DFT (r2SCAN) gives Pb₂CdOsO₆ (No. 14) a shortest Os–O bond length of 1.93 Å, a shortest Cd–O bond length of 2.29 Å and a shortest Pb–O bond length of 2.42 Å.
DFT (r2SCAN) gives Ca₂Au₄InAl₃ (No. 115) a shortest Au–Al bond length of 2.49 Å, a shortest Au–In bond length of 2.72 Å and a shortest Ca–Au bond length of 3.33 Å.
DFT (r2SCAN) gives Fe₈Co₂Ni (No. 12) a shortest Fe–Co bond length of 2.44 Å, a closest Fe–Fe contact distance of 2.47 Å and a shortest Fe–Ni bond length of 2.47 Å.
r2SCAN+rVV10 gives La₄GeSbTe₂ (No. 10) a shortest La–Ge bond length of 3.09 Å, a shortest La–Sb bond length of 3.19 Å and a shortest La–Te bond length of 3.26 Å.
r2SCAN+rVV10 predicts that LaSb₃Te₆ (No. 11) has a shortest Sb–Te bond length of 2.86 Å and a shortest La–Te bond length of 3.25 Å.
DFT (r2SCAN) predicts that YPd₇Ge₂ (No. 139) has a shortest Pd–Ge bond length of 2.48 Å and a shortest Y–Pd bond length of 2.87 Å.
r2SCAN+rVV10 predicts that C₆H₁₀Br₂N₂ (No. 14) has a shortest H–N bond length of 1.03 Å, a shortest C–H bond length of 1.08 Å, a closest C–C contact distance of 1.38 Å and a shortest H–Br bond length of 2.19 Å.
r2SCAN+rVV10 predicts that C₉H₂₅NOPbSi₂ (No. 2) has a shortest H–C bond length of 1.09 Å, a shortest C–O bond length of 1.43 Å, a shortest N–Si bond length of 1.72 Å and a shortest N–Pb bond length of 2.25 Å.
DFT (r2SCAN) predicts that SrAgScSe₃ (No. 11) has a shortest Ag–Se bond length of 2.60 Å, a shortest Sc–Se bond length of 2.73 Å and a shortest Sr–Se bond length of 3.11 Å.
DFT (r2SCAN) gives Sm₂Fe₁₇H₃ (No. 166) a shortest Fe–H bond length of 1.85 Å, a closest Fe–Fe contact distance of 2.40 Å and a shortest Sm–H bond length of 2.50 Å.
DFT (r2SCAN) predicts that Sc4RhPd2Au (R-3m) has a shortest Sc–Pd bond length of 2.76 Å, a shortest Sc–Rh bond length of 2.78 Å and a shortest Sc–Au bond length of 2.88 Å.
r2SCAN+U gives CsNpF₄ (No. 62) a shortest Np–F bond length of 2.30 Å and a shortest Cs–F bond length of 2.85 Å.
DFT (r2SCAN) predicts that LaNiIrSn2 (P4/nmm) has a shortest Ni–Sn bond length of 2.51 Å, a shortest Ir–Sn bond length of 2.66 Å and a shortest La–Sn bond length of 3.35 Å.
r2SCAN+rVV10 predicts that FrAtBr₂ (No. 166) has a shortest At–Br bond length of 2.78 Å and a shortest Fr–Br bond length of 3.77 Å.
DFT (r2SCAN) predicts that LaMgPt2Si2 (P-3m1) has a shortest Pt–Si bond length of 2.46 Å, a shortest Mg–Pt bond length of 2.80 Å and a shortest La–Si bond length of 3.28 Å.
DFT (r2SCAN) predicts that MoNi2Zn (P4/mmm) has a shortest Ni–Zn bond length of 2.50 Å and a shortest Mo–Ni bond length of 2.63 Å.